Calculated properties

[r2SCAN+rVV10] Cs2Mg3S4 (space group Ibam): zz component of the Cs electric-field-gradient tensor in its principal axis system = 3.41 ×10²¹ V/m², EFG asymmetry (Cs) = 0.06, Cs quadrupolar coupling magnitude = 0.283 MHz, highest ν_NQR(Cs) = 0.061 MHz, zz component of the S electric-field-gradient tensor in its principal axis system = -1.18 ×10²¹ V/m², EFG asymmetry (S) = 0.90
[r2SCAN] Sr₂PdHfO₆ (space group P2₁/c): zz component of the Sr electric-field-gradient tensor in its principal axis system = -3.73 ×10²¹ V/m², EFG asymmetry (Sr) = 0.66, Sr quadrupolar coupling magnitude = 27.5 MHz, highest ν_NQR(Sr) = 4.42 MHz, zz component of the Hf electric-field-gradient tensor in its principal axis system = 1.38 ×10²¹ V/m², EFG asymmetry (Hf) = 0.68
[r2SCAN] Ba₂Cu₃AgAs₄ (space group P-4m2): zz component of the Ba electric-field-gradient tensor in its principal axis system = 1.84 ×10²¹ V/m², EFG asymmetry (Ba) = 0.10, Ba quadrupolar coupling magnitude = 10.5 MHz, highest ν_NQR(Ba) = 5.25 MHz, zz component of the Ag electric-field-gradient tensor in its principal axis system = 1.52 ×10²¹ V/m², EFG asymmetry (Ag) = 0.00
[r2SCAN+rVV10] CsMg2In2Cl7 (space group R32): zz component of the Cs electric-field-gradient tensor in its principal axis system = -2.12 ×10²¹ V/m², EFG asymmetry (Cs) = 0.00, Cs quadrupolar coupling magnitude = 0.176 MHz, highest ν_NQR(Cs) = 0.038 MHz, zz component of the Mg electric-field-gradient tensor in its principal axis system = 1.17 ×10²¹ V/m², EFG asymmetry (Mg) = 0.00
[r2SCAN] BaAc2NpN5 (space group Immm): zz component of the Ba electric-field-gradient tensor in its principal axis system = 15.7 ×10²¹ V/m², EFG asymmetry (Ba) = 0.17, Ba quadrupolar coupling magnitude = 89.4 MHz, highest ν_NQR(Ba) = 44.9 MHz, zz component of the Ac electric-field-gradient tensor in its principal axis system = -22.9 ×10²¹ V/m², EFG asymmetry (Ac) = 0.97
[r2SCAN] Na₂ScPuS₄ (space group P2/m): zz component of the Sc electric-field-gradient tensor in its principal axis system = 0.79 ×10²¹ V/m², EFG asymmetry (Sc) = 0.82, Sc quadrupolar coupling magnitude = 4.19 MHz, highest ν_NQR(Sc) = 0.834 MHz
[r2SCAN+rVV10] RaSrBiAt (space group R3m): zz component of the Ra electric-field-gradient tensor in its principal axis system = 6.37 ×10²¹ V/m², EFG asymmetry (Ra) = 0.00, zz component of the Sr electric-field-gradient tensor in its principal axis system = 3.68 ×10²¹ V/m², EFG asymmetry (Sr) = 0.00, Sr quadrupolar coupling magnitude = 27.1 MHz, highest ν_NQR(Sr) = 4.52 MHz
[r2SCAN] Sc₂Au₇Zn₁₂ (space group P-3): zz component of the Sc electric-field-gradient tensor in its principal axis system = -2.48 ×10²¹ V/m², EFG asymmetry (Sc) = 0.00, Sc quadrupolar coupling magnitude = 13.2 MHz, highest ν_NQR(Sc) = 2.83 MHz
[r2SCAN] CaZnOSe (space group Pnma): zz component of the Ca electric-field-gradient tensor in its principal axis system = -3.83 ×10²¹ V/m², EFG asymmetry (Ca) = 0.52, Ca quadrupolar coupling magnitude = 3.78 MHz, highest ν_NQR(Ca) = 0.787 MHz, zz component of the Zn electric-field-gradient tensor in its principal axis system = -6.77 ×10²¹ V/m², EFG asymmetry (Zn) = 0.44
[r2SCAN] V6NiRh5 (space group Immm): zz component of the Ni electric-field-gradient tensor in its principal axis system = 0.42 ×10²¹ V/m², EFG asymmetry (Ni) = 0.15, Ni quadrupolar coupling magnitude = 1.65 MHz, highest ν_NQR(Ni) = 0.830 MHz
[r2SCAN] Tl₂SeCl₂F₄ (space group I4/mmm): zz component of the Tl electric-field-gradient tensor in its principal axis system = 7.56 ×10²¹ V/m², EFG asymmetry (Tl) = 0.00, zz component of the Se electric-field-gradient tensor in its principal axis system = -13.6 ×10²¹ V/m², EFG asymmetry (Se) = 0.00, zz component of the Cl electric-field-gradient tensor in its principal axis system = 16.3 ×10²¹ V/m², EFG asymmetry (Cl) = 0.00
[r2SCAN] Zr₃Ta₂C₅ (space group R-3m): zz component of the Ta electric-field-gradient tensor in its principal axis system = -5.43 ×10²¹ V/m², EFG asymmetry (Ta) = 0.00, Ta quadrupolar coupling magnitude = 416 MHz, highest ν_NQR(Ta) = 89.2 MHz
[r2SCAN] Tl₂TcF₇ (space group C2/c): zz component of the Tl electric-field-gradient tensor in its principal axis system = 6.34 ×10²¹ V/m², EFG asymmetry (Tl) = 0.75, zz component of the Tc electric-field-gradient tensor in its principal axis system = -14.3 ×10²¹ V/m², EFG asymmetry (Tc) = 0.29, Tc quadrupolar coupling magnitude = 44.6 MHz, highest ν_NQR(Tc) = 7.39 MHz
[r2SCAN+U] Cs₃Ag₂PuBr₉ (space group P-3m1): zz component of the Ag electric-field-gradient tensor in its principal axis system = -1.14 ×10²¹ V/m², EFG asymmetry (Ag) = 0.30
[r2SCAN] La2Zn3Ga5 (space group Ibam): zz component of the La electric-field-gradient tensor in its principal axis system = 5.06 ×10²¹ V/m², EFG asymmetry (La) = 0.02, La quadrupolar coupling magnitude = 25.2 MHz, highest ν_NQR(La) = 5.41 MHz
[r2SCAN+U] Ca2Fe2O5 (space group Ima2): zz component of the Ca electric-field-gradient tensor in its principal axis system = 2.11 ×10²¹ V/m², EFG asymmetry (Ca) = 0.95, Ca quadrupolar coupling magnitude = 2.08 MHz, highest ν_NQR(Ca) = 0.403 MHz
[r2SCAN+rVV10] C₆H₁₁NO₃S (space group C2): zz component of the N electric-field-gradient tensor in its principal axis system = -8.28 ×10²¹ V/m², EFG asymmetry (N) = 0.31, N quadrupolar coupling magnitude = 4.09 MHz, highest ν_NQR(N) = 3.39 MHz, zz component of the S electric-field-gradient tensor in its principal axis system = -26.4 ×10²¹ V/m², EFG asymmetry (S) = 0.62
[r2SCAN] chalcopyrite MgSiN₂: zz component of the Mg electric-field-gradient tensor in its principal axis system = 2.07 ×10²¹ V/m², EFG asymmetry (Mg) = 0.00, Mg quadrupolar coupling magnitude = 9.98 MHz, highest ν_NQR(Mg) = 2.99 MHz, zz component of the Si electric-field-gradient tensor in its principal axis system = -0.22 ×10²¹ V/m², EFG asymmetry (Si) = 0.00
[r2SCAN+U] K₂Na₄Fe₂O₅ (space group P4₂/mnm): zz component of the K electric-field-gradient tensor in its principal axis system = 1.43 ×10²¹ V/m², EFG asymmetry (K) = 0.94, K quadrupolar coupling magnitude = 2.08 MHz, highest ν_NQR(K) = 1.19 MHz, zz component of the Fe electric-field-gradient tensor in its principal axis system = -8.46 ×10²¹ V/m², EFG asymmetry (Fe) = 0.82
[r2SCAN] LuBi₂O₄Br (space group P4/mmm): zz component of the Lu electric-field-gradient tensor in its principal axis system = -2.62 ×10²¹ V/m², EFG asymmetry (Lu) = 0.00, Lu quadrupolar coupling magnitude = 221 MHz, highest ν_NQR(Lu) = 47.3 MHz, zz component of the Bi electric-field-gradient tensor in its principal axis system = -24.9 ×10²¹ V/m², EFG asymmetry (Bi) = 0.00
[r2SCAN] Y4Ir2Ga (space group R-3m): zz component of the Ga electric-field-gradient tensor in its principal axis system = -0.78 ×10²¹ V/m², EFG asymmetry (Ga) = 0.00, Ga quadrupolar coupling magnitude = 3.22 MHz, highest ν_NQR(Ga) = 1.61 MHz
[r2SCAN+U] K₃Ba₂NpO₆ (space group C2/m): zz component of the Ba electric-field-gradient tensor in its principal axis system = 18.3 ×10²¹ V/m², EFG asymmetry (Ba) = 0.06, Ba quadrupolar coupling magnitude = 104 MHz, highest ν_NQR(Ba) = 52.1 MHz
[r2SCAN] Hf3Ni12Ga (space group P4/mmm): zz component of the Ga electric-field-gradient tensor in its principal axis system = -0.22 ×10²¹ V/m², EFG asymmetry (Ga) = 0.00, Ga quadrupolar coupling magnitude = 0.897 MHz, highest ν_NQR(Ga) = 0.449 MHz
[r2SCAN+rVV10] PdTe₂Se₄ (space group Cmmm): zz component of the Te electric-field-gradient tensor in its principal axis system = 13.2 ×10²¹ V/m², EFG asymmetry (Te) = 0.65